Calculated properties

Cs2TlAs (Amm2) / DFT (PBEsol) / heat of formation -0.30 eV atom⁻¹
rhombohedral Co1 Ni2 Pt2 (R3m, #160) / MACE-MPA-0 (machine-learned potential) / V/N 13.3 Å^3/atom
tetragonal Cu1 Ge1 Si1 Ti1 (P4/nmm, #129), (101) face, 10.0 Å thick layer / DFT-LDA / average DOS within approximately ±0.2 eV of the Fermi level 0.658 states/eV per atom
BaAu2SnS4 (C2221), Bi substituting for Sn, 1 in 4 / hybrid DFT (HSE06) (remark: doubtful: it includes the strain energy of another functional's geometry) / substitution energy 1.69 eV
tetragonal Sn1 V7 (I4/mmm, #139), (100) face, 10.6 Å thick layer / DFT (r2SCAN) / electron work function 4.57 eV
tetragonal Pt1 Ti4 Zn1 (P4/mmm, #123), (101) face, 8.9 Å thick layer / DFT-LDA / average DOS within approximately ±0.2 eV of the Fermi level 1.071 states/eV per atom
orthorhombic Ag2 Ge1 K2 Se4 (Fddd, #70), (001) face, 10.7 Å thick layer / DFT-LDA / calculated direct band gap 1.581 eV
tetragonal C4 Mo1 Ta4 (I4/m, #87), (100) face, 10.4 Å thick layer / DFT (PBEsol) / surface energy γ 2.98 J/m^2
rhombohedral Co1 Ir3 Ru3 (R3m, #160), (11-20) face, 6.7 Å thick layer / DFT (PBEsol) / net magnetic moment μ 0.25 μB per atom
SrMg6Zn4 (P-6m2) / DFT (PBEsol) / V/N 20.8 Å^3/atom
Mg2Co2Ge (P4/mbm), In substituting for Ge, 25% In / DFT (r2SCAN) / average DOS within approximately ±0.4 eV of the Fermi level 0.593 states/eV per atom
tetragonal Ni1 Y2 Zn7 (P-4m2, #115), neutral Zn self-interstitial, simulation box of 30 atoms / AM05 / average DOS within approximately ±0.4 eV of the Fermi level 0.553 states/eV per atom
tetragonal Ba1 Ca1 La1 (P4/nmm, #129), (100) face, 7.8 Å thick layer / DFT (PBEsol) / average DOS within approximately ±0.2 eV of the Fermi level 1.788 states/eV per atom
tetragonal Nb3 Pd2 (I4/mmm, #139), neutral O in an interstitial position, simulation box of 25 atoms / hybrid DFT (HSE06) / average DOS within approximately ±0.4 eV of the Fermi level 0.561 states/eV per atom
monoclinic Hf2 Se6 Ti1 (C2/m, #12) / r2SCAN+D3(BJ) / V/N 24.1 Å^3/atom
monoclinic Ge1 Si2 Sn3 (Cm, #8) / DFT (r2SCAN) / length of lattice vector a 14.11 Å / b 4.284 Å / c-axis lattice parameter 12.12 Å